First-principles data

Crystal  Case  Method  Remark  Initial-state In 1s binding-energy shift (relative to its element's mean in the defect-free film) [eV]  Initial-state In 1s binding-energy shift (relative to the same atom without the defect) [eV]
amorphous InGaZnO4 with a low mass density of 5.53 g cm⁻³  In atom (bonded to 4 O; 3.78 Å from the defect) at interstitial H (charge -1; as a hydroxyl; nearest metals Zn at 2.5 Å, Zn at 2.5 Å, Zn at 2.7 Å, Zn at 3.2 Å and Zn at 3.6 Å)  r²SCAN  not checked against measurements; a learned potential made the glass; it may ionize in a larger cell; metals trap two of the electrons, and in HSE06 such forms are almost never as stable as charge +1; includes a lasting rearrangement of the glass; without the cell's charged background, about 0.2 eV higher per unit of positive charge; with the core hole its sign may differ  0.14  -0.06
amorphous indium gallium zinc oxide with an atomic ratio of In:Ga:Zn = 10:1:1  In atom (neighbours O at 2.11, 2.16, 2.17, 2.17 and 2.23 Å; H at 2.00 Å; nearest metal In at 3.19 Å; 2.0 Å from the defect) at an O vacancy holding two H (charge 0; as two H on metals; the missing O was bonded to 4 In; nearest metals In at 2.1 Å, In at 2.2 Å, In at 2.3 Å, In at 2.3 Å and In at 3.4 Å)  r²SCAN  not checked against measurements; a learned potential made the glass; with the core hole its sign may differ  0.10  0.23
amorphous In-Ga-Zn oxide (In:Ga:Zn = 1:1:2)  In atom (bonded to 6 O; 3.99 Å from the defect) at an O vacancy (charge 0; the missing O was bonded to 1 Ga and 3 Zn; nearest metals Ga at 1.4 Å, Zn at 1.7 Å, Zn at 2.0 Å, Zn at 2.2 Å and In at 2.9 Å)  r²SCAN  not checked against measurements; a learned potential made the glass; with the core hole its sign may differ  -0.09  0.09
amorphous indium gallium zinc oxide with an atomic ratio of In:Ga:Zn = 5:1:3  In atom (bonded to 5 O; to 6 O without the defect; 2.47 Å from the defect) at an O vacancy (charge +2; the missing O was bonded to 3 In and 1 Zn; nearest metals Zn at 2.1 Å, In at 2.5 Å, In at 2.8 Å, In at 2.9 Å and Zn at 3.2 Å)  r²SCAN  not checked against measurements; a learned potential made the glass; includes a lasting rearrangement of the glass; without the cell's charged background, about 0.2 eV higher per unit of positive charge; with the core hole its sign may differ  0.40  0.29
amorphous In-Zn oxide (In:Zn = 1:1)  In atom (bonded to 5 O; 2.13 Å from the defect) at an O vacancy (charge +2; the missing O was bonded to 3 In and 1 Zn; nearest metals In at 2.1 Å, Zn at 2.5 Å, In at 2.6 Å, In at 2.6 Å and In at 3.5 Å)  r²SCAN  not checked against measurements; a learned potential made the glass; includes a lasting rearrangement of the glass; without the cell's charged background, about 0.2 eV higher per unit of positive charge; with the core hole its sign may differ  -0.60  -0.46
amorphous indium gallium zinc oxide with an atomic ratio of In:Ga:Zn = 3:1:1  In atom (with a share of the trapped electrons; neighbours O at 2.10, 2.13, 2.14 and 2.22 Å; nearest metal In at 3.05 Å; 1.91 Å from the defect) at an O vacancy (charge 0; the missing O was bonded to 3 In; nearest metals In at 1.9 Å, In at 1.9 Å, In at 2.0 Å, Ga at 3.5 Å and In at 3.8 Å)  r²SCAN  not checked against measurements; a learned potential made the glass; with the core hole its sign may differ  0.71  0.53
amorphous In-Zn-O with In:Zn = 5:1  In atom (bonded to 6 O; 3.40 Å from the defect) at interstitial H (charge -1; as a hydroxyl; nearest metals In at 2.5 Å, In at 2.6 Å, In at 2.6 Å, In at 2.7 Å and In at 3.0 Å)  r²SCAN  not checked against measurements; a learned potential made the glass; it may ionize in a larger cell; metals trap two of the electrons, and in HSE06 such forms are almost never as stable as charge +1; includes a lasting rearrangement of the glass; without the cell's charged background, about 0.2 eV higher per unit of positive charge; with the core hole its sign may differ  0.41  0.10
amorphous In-Ga-Zn oxide (In:Ga:Zn = 2:1:1)  In atom (bonded to 4 O; to 6 O without the defect; 3.35 Å from the defect) at interstitial H (charge -1; as a hydroxyl; nearest metals Zn at 2.5 Å, Zn at 2.6 Å, In at 2.6 Å, In at 2.8 Å and Ga at 2.8 Å)  r²SCAN  not checked against measurements; a learned potential made the glass; metals trap two of the electrons, and in HSE06 such forms are almost never as stable as charge +1; includes a lasting rearrangement of the glass; without the cell's charged background, about 0.2 eV higher per unit of positive charge; with the core hole its sign may differ  0.43  0.66